formula, case, functional, remark, result
amorphous Ta2O5 surface with an OH density of 4.7 nm⁻², "reaction HfCp2Cl2 → Hf(C5H5)2Cl* + Cl* (HfCp2Cl2 = dichlorobis(cyclopentadienyl)hafnium), cell footprint 1.27 nm²", rev-vdW-DF2//r²SCAN+rVV10, r2SCAN+rVV10 missed its lab check on barriers; one patch of a glass that a learned potential made; the slab has a lower form, surface reaction barrier starting from the adsorbed state 0.46 eV; E_TS relative to the separated reactants -0.82 eV
"methylated amorphous SiO2 (a model of SiOCH), with 2.8 Si-CH3 and 1.4 OH per nm², carrying the product of O-H* + Ru(C6H6)(chd) → O-Ru(C6H6)(chd·H)*", "reaction Ru(C6H6)(chd·H)* + H2 → Ru(chd·H)(H2)* + C6H6 (with further changes of bonds), cell footprint 1.45 nm²", HSE06-D3(BJ)//r²SCAN+rVV10, not checked against measurements; a lower path may exist; one patch of a glass that a learned potential made; the slab may have a lower form, surface reaction barrier starting from the adsorbed state 1.13 eV; E_TS relative to the separated reactants 1.04 eV
clean W(110) surface, "reaction SiPh(OMe)3 → C9H13O3Si* + H* (by C-H scission; SiPh(OMe)3 = trimethoxy(phenyl)silane), cell footprint 1.13 nm²", r²SCAN+rVV10, this method missed its lab check on barriers; crowded by its periodic images, surface reaction barrier starting from the adsorbed state 0.94 eV; E_TS relative to the separated reactants -3.77 eV
"(2×1) Si(100) with H on every dimer atom, one each", "etch step (*Si)SiF3 + F(g) → *Si• + SiF4(g) (F• breaking the last Si-Si back bond; once the site has reacted with 2 HF), simulation cell with a 1.18 nm² cross-section parallel to the surface", r²SCAN+rVV10, this method missed its lab check on barriers; no saddle was found; semilocal DFT tends to lower or remove radicals' barriers, reaction barrier with respect to the path's starting point 0.00 eV
"dimerized Ge(100)-(2×1), θ(H) = 1 ML, one H on every dimer atom", "reaction Ge-H* + TiCl4 → Ge-TiCl3* + HCl (ligand exchange on a hydrogen-ended surface), cell cross-section 1.28 nm² parallel to the surface", HSE06-D3(BJ)//r²SCAN+rVV10, not checked against measurements, "barrier height referenced to the adsorbed state 1.28 eV; E_TS relative to separated reactants 0.64 eV; reverse activation energy from the adsorbed products 0.35 eV; energetic span of the reaction path, desorption included (largest rise from any state to a later one) 1.28 eV"
bare (10-10)-oriented AlN substrate, "etch step SF4(g) → 2 F (each on 1 Al) + SF2 (on 1 N) (SF4 breaking its S-F bond), computational cell spanning 0.93 nm² in the surface plane", r²SCAN+rVV10, not checked against measurements; no saddle was found, activation barrier with respect to the path's initial configuration 0.00 eV
clean Ru(0001) surface, "reaction nPrCOOH → C4H7O2* + H* (by O-H scission; nPrCOOH = butanoic acid), cell footprint 1.01 nm²", optB88-vdW//r²SCAN+rVV10, r2SCAN+rVV10 missed its lab check on barriers, surface reaction barrier starting from the adsorbed state 0.41 eV; E_TS relative to the separated reactants -0.70 eV
"Si0.5Ge0.5(100)-(2×1) surface, each dimer atom capped by one Cl", "etch step (*Ge)(*GeCl)(*Si)SiCl → the surface without it + SiCl2(g) (SiCl2 leaving, with its neighbour's Cl), simulation cell with a 1.22 nm² cross-section parallel to the surface", RPBE//r²SCAN+rVV10, r2SCAN+rVV10 missed its lab check on barriers; a lower path may exist; for the first to leave a perfect terrace; one random arrangement of the alloy; the products lie above the transition state; the saddle covers only part of the step, activation energy E_a 2.80 eV
clean Ir(111) surface, "reaction aniline → NHPh* + H* (by N-H scission), cell footprint 1.02 nm²", rev-vdW-DF2//r²SCAN+rVV10, r2SCAN+rVV10 missed its lab check on barriers, surface reaction barrier starting from the adsorbed state 0.98 eV; E_TS relative to the separated reactants -1.43 eV
a-Si3N4 slab terminated by NH2 (4.3 nm⁻²) and NH (4.3 nm⁻²), "reaction N-H* + benzaldehyde → N-(benzaldehyde·H)*, cell footprint 1.16 nm²", ωB97M-V//r²SCAN+rVV10, r2SCAN+rVV10 missed its lab check on barriers; its edge-sharing tetrahedra may be unusually reactive; one patch of a glass that a learned potential made; the slab has a lower form, surface reaction barrier starting from the adsorbed state 1.13 eV; E_TS relative to the separated reactants 0.28 eV
bare amorphous HfO2, "etch step CF4(g) → CF3 (on 1 O) + F (on 1 Hf) (CF4 breaking its C-F bond), 1.19 nm² cell", RPBE//r²SCAN+rVV10, not checked against measurements; one patch of a glass that a learned potential made, "E(TS) − E(adsorbed state) 1.63 eV; transition state energy with respect to the separated reactants 1.90 eV; reverse activation energy 2.92 eV; overall activation energy, taken as the largest climb from any state to a later one 1.90 eV"
a-Zn2SiO4, "reaction Si-O + H2O → Si-OH + H-O of one molecule with one Si-O bond, mean from a sample of 3 typical bonds", r²SCAN on r²SCAN+rVV10 geometries, "barely checked against measurements; a learned potential made the glass; probably about 0.2 eV too low, to judge by coupled cluster on molecules; the search is unsure in glasses with a metal; at some sites the attacked bond doesn't fully break; includes the molecule's move from another atom, where it may react more easily", energy barrier relative to the most stable pre-reaction complex at the bond 1.43 eV
bare TiN(100), "reaction acetone → C3H5O* + H* (by C-H scission, with the H going to the surface's N), 1.16 nm² cell", RPBE//r²SCAN+rVV10, r2SCAN+rVV10 missed its lab check on barriers; its electronic state is in doubt, surface reaction barrier starting from the adsorbed state 0.93 eV; E_TS relative to the separated reactants 0.94 eV
clean Mo(110) surface, "reaction Si(nBu)(OH)3 → Si(nBu)(OH)2* + OH* (Si(nBu)(OH)3 = butyltrihydroxysilane), cell footprint 1.12 nm²", RPBE//r²SCAN+rVV10, r2SCAN+rVV10 missed its lab check on barriers, surface reaction barrier starting from the adsorbed state 0.14 eV; E_TS relative to the separated reactants 0.20 eV
H/GaN(0001), "reaction NH3(g) + H* → NH2* + H2(g) (exchange with a surface group; the molecule's H atom bonds to the surface group's H atom, and the rest of the molecule stays on the surface) at a surface Ga atom, fractional H surface coverage 0.75, slab supercell with 1.05 nm² surface area per side", RPBE//r²SCAN+rVV10, not checked against measurements, barrier height referenced to the adsorbed state 1.53 eV; E_TS relative to separated reactants 0.31 eV; reverse activation energy from the adsorbed products 0.33 eV
ZnF2(110), "ligand transfer F* + BCl3 → Cl* + BFCl2, which hands Cl to a top Zn atom (originally bonded to 5 F), simulation cell with a 1.65 nm² cross-section parallel to the surface", HSE06-D3(BJ)//r²SCAN+rVV10, r2SCAN+rVV10 missed its lab check on barriers; no saddle was found, "E(TS) − E(adsorbed state) 0.41 eV; effective barrier including desorption, defined as the largest rise from any state to a later state 0.41 eV"